Task: estimate the r²SCAN result for La on Hf's site next to Ti on Hf's site in HfZrO4 [Pc] (polar orthorhombic phase, Hf and Zr in alternate (001) planes, charge -1, atom: O with 1 Hf at 2.05 Å, 2 Zr at 2.08 to 2.15 Å and 1 Ti at 2.58 Å, 2.6 Å from the defect).
Answer: ground-state partial charge on oxygen from Bader analysis -1.30 e and change in O Bader charge relative to the perfect crystal 0.04 e

Q: What does r²SCAN give for a V$_\text{O}$-Y$_\text{Hf}$ pair in monoclinic HfO$_{2}$ [P2$_{1}$/c, #14] (defect charge -1, O site with CN = 3, host d(O–Hf) = 2.04–2.14 Å) (remark: the vacancy's electrons may be shared out unevenly)?
A: The Bader charge on a single O atom at 4.0 Å from the defect centre is -1.36 e.

Task: estimate the r2SCAN on r2SCAN+rVV10 geometries result for an O atom (in a molecule with no bond to the surface; bonded to H and C; accepting an H bond from O, donating an H bond to O) of intact adsorbed BuOH on α-cristobalite SiO$_{2}$(101) slab terminated by 2.4 Me3SiO and 2.4 OH groups per nm² of surface (adsorption density 0.61 nm⁻²) (remark: one of several forms of this termination).
Answer: initial-state Bader charge of O (no core hole) -1.21 e, Bader charge of O with the core hole (hole charge included) -0.73 e and core-hole-induced increase in the adsorbate's Bader electron count (overestimates CT) 0.13

Q: What does r2SCAN on r2SCAN+rVV10 geometries give for a surface O atom (bonded to 3 Zn, and to Sn of the adsorbate; 0.1 Å below the adsorbate-free surface's top heavy atom) beside the adsorbed product of the step Sn(NMe2)4 → Sn(NMe2)3* + NMe2* on unfunctionalized (10-10) face of ZnO in the wurtzite structure (adsorption density 0.75 nm⁻²) (remark: the product may have lower forms)?
A: The initial-state Bader charge of O (no core hole) is -1.28 e and the Bader charge of O with the core hole (hole charge included) is -0.81 e.

Q: What does r²SCAN give for a Zr$_\text{La}$-N$_\text{O}$ pair in hexagonal La$_{2}$O$_{3}$ [P-3m1, #164] (-2 charge state, on the 6-fold coordinated O site (O–La = 2.73 Å))?
A: The mean QTAIM charge q(O) of 2 atoms 2.3 Å from the centre of the defect is -1.38 e, the mean QTAIM charge q(La) of 2 atoms 2.9 Å from the centre of the defect is 1.95 e, the mean QTAIM charge q(La) of 2 atoms 3.1 Å from the centre of the defect is 2.07 e, the mean QTAIM charge q(O) of 2 atoms 3.3 Å from the centre of the defect is -1.40 e, the mean Bader charge on the 2 O atoms in the lower-valued of 2 groups at 3.5 Å from the defect centre is -1.43 e and the net Bader charge of one oxygen atom located 3.5 Å from the center of the defect, for the higher-valued of 2 kinds of site there is -1.37 e.

Q: What does r2SCAN on r2SCAN+rVV10 geometries give for an O atom (bonded to C and Ti, and to Si of the surface; one of 3 alike) of intact adsorbed Ti(OMe)4 on bare CoSi2(111), ending in a Si-Co-Si trilayer (coverage 0.91 per nm²)?
A: The initial-state Bader charge of O (no core hole) is -1.36 e, the Bader charge of O with the core hole (hole charge included) is -0.84 e and the core-hole-induced increase in the adsorbate's Bader electron count (overestimates CT) is 0.52.

Q: What does r²SCAN give for a Li$_\text{i}$-In$_\text{Ga}$ pair in monoclinic Ga$_{2}$O$_{3}$ (charge +1, on the Ga site with 6 O at 1.94 to 2.07 Å, atom: O with 1 Li at 1.81 Å, 2 Ga at 1.86 to 2.02 Å and 1 In at 2.12 Å, 1.8 Å from the defect)?
A: The ground-state partial charge on oxygen from Bader analysis is -1.33 e and the change in O Bader charge relative to the perfect crystal is -0.03 e.

Task: estimate the r²SCAN result for a Zn$_\text{In}$-Mo$_\text{In}$ pair in bixbyite In$_{2}$O$_{3}$ [Ia-3, #206] (defect charge +2, In site with CN = 6, host d(In–O) = 2.13–2.23 Å).
Answer: Bader charge on a single O atom at 1.4 Å from the defect centre -1.07 e, Bader charge on a single O atom at 1.6 Å from the defect centre -1.19 e, Bader charge on a single O atom at 2.5 Å from the defect centre -1.14 e, Bader charge on a single O atom at 2.6 Å from the defect centre -1.26 e, Bader charge on a single O atom at 2.7 Å from the defect centre -1.26 e and Bader charge on a single O atom at 2.9 Å from the defect centre -1.27 e

Q: What does r²SCAN give for a P$_\text{Si}$-N$_\text{O}$ pair in HfSiO$_{4}$ [I4$_{1}$/amd, #141] (q = 0)?
A: The Bader charge on a single O atom at 3.2 Å from the defect centre is -1.48 e, the Bader charge on a single O atom at 3.4 Å from the defect centre is -1.48 e, the Bader charge on a single Hf atom at 3.6 Å from the defect centre is 2.74 e, the mean QTAIM charge q(O) of 2 atoms 3.7 Å from the centre of the defect is -1.48 e, the mean QTAIM charge q(Hf) of 2 atoms 3.9 Å from the centre of the defect is 2.74 e and the Bader charge on a single O atom at 4.8 Å from the defect centre is -1.49 e.

Q: What does r²SCAN give for a Ti$_\text{Zr}$-Si$_\text{Zr}$ pair in monoclinic ZrO$_{2}$ (q = 0)?
A: The Bader charge on a single O atom at 1.1 Å from the defect centre is -1.43 e, the Bader charge on a single O atom at 1.4 Å from the defect centre is -1.46 e, the Bader charge on a single O atom at 2.3 Å from the defect centre is -1.22 e, the Bader charge on a single O atom at 2.4 Å from the defect centre is -1.33 e, the Bader charge on a single O atom at 2.6 Å from the defect centre is -1.50 e and the Bader charge on a single O atom at 2.7 Å from the defect centre is -1.31 e.

Q: What does r²SCAN give for a V$_\text{O}$-F$_\text{O}$ pair in wurtzite BeO (charge -1, atom: O with 3 Be at 1.57 to 1.58 Å, 2.6 Å from the defect) (remark: leaves out electrons in basins with no nucleus)?
A: The ground-state partial charge on oxygen from Bader analysis is -1.69 e and the change in O Bader charge relative to the perfect crystal is 0.03 e.

Task: estimate the r²SCAN result for Y on Sn's site next to interstitial H in α-SnO [P4/nmm] (charge 0).
Answer: mean QTAIM charge q(O) of 4 atoms 2.9 Å from the centre of the defect -1.35 e, mean QTAIM charge q(Sn) of 4 atoms 3.1 Å from the centre of the defect 1.31 e, mean QTAIM charge q(O) of 4 atoms 3.5 Å from the centre of the defect -1.31 e, Bader charge on a single Sn atom at 4.1 Å from the defect centre 1.32 e and Bader charge on a single Sn atom at 4.2 Å from the defect centre 1.32 e

Task: estimate the r2SCAN on r2SCAN+rVV10 geometries result for an O atom (in HO4Ru; bonded to Ru, and to 2 Ge of the surface) of reacted RuO4 (turned into HO4Ru (with H from the slab, on Ge)) on Ge(100)-(2×1) slab with one OH at the same end of every dimer in a row and one H at the opposite end (adsorption density 0.78 nm⁻²) (remark: other products may be lower).
Answer: initial-state Bader charge of O (no core hole) -1.21 e, Bader charge of O with the core hole (hole charge included) -0.78 e and core-hole-induced increase in the adsorbate's Bader electron count (overestimates CT) 0.40

Task: estimate the r²SCAN result for Mg on B's site next to O on N's site in h-BN [P63/mmc] (at the measured lattice, charge 0, atom: O with 2 B at 1.41 Å and 1 Mg at 1.92 Å, part of the defect).
Answer: ground-state partial charge on oxygen from Bader analysis -1.62 e

Q: What does r2SCAN on r2SCAN+rVV10 geometries give for an O atom (bonded to S, and to Ti of the surface) of intact adsorbed SO2 on clean C54-TiSi$_{2}$(001) slab (adsorption density 0.64 nm⁻²) (remark: the thin slab distorts; the surface is metastable, as it has a lower form; at best metastable, as a reacted form is lower)?
A: The initial-state Bader charge of O (no core hole) is -1.25 e, the Bader charge of O with the core hole (hole charge included) is -0.78 e and the core-hole-induced increase in the adsorbate's Bader electron count (overestimates CT) is 0.60.

Q: What does r²SCAN give for Co$_\text{i}$ in alpha-Al$_{2}$O$_{3}$ [R-3c, #167] (q = -1)?
A: The Bader charge on a single O atom at 1.8 Å from the defect centre is -1.58 e, the Bader charge on a single O atom at 1.9 Å from the defect centre is -1.57 e, the Bader charge on a single Al atom at 2.1 Å from the defect centre is 2.38 e, the Bader charge on a single O atom at 2.2 Å from the defect centre is -1.67 e, the Bader charge on a single Al atom at 2.2 Å from the defect centre is 2.48 e and the mean QTAIM charge q(Al) of 2 atoms 2.3 Å from the centre of the defect is 2.47 e.

Q: What does r²SCAN give for a H$_\text{i}$-H$_\text{i}$ pair in rhombohedral LaAlO$_{3}$ (q = 0)?
A: The mean QTAIM charge q(O) of 2 atoms 2.0 Å from the centre of the defect is -1.52 e, the mean QTAIM charge q(O) of 2 atoms 2.1 Å from the centre of the defect is -1.54 e, the mean QTAIM charge q(La) of 2 atoms 2.1 Å from the centre of the defect is 2.11 e, the mean QTAIM charge q(Al) of 4 atoms 2.7 Å from the centre of the defect is 2.52 e, the mean QTAIM charge q(O) of 2 atoms 3.1 Å from the centre of the defect is -1.55 e and the mean QTAIM charge q(O) of 2 atoms 3.3 Å from the centre of the defect is -1.55 e.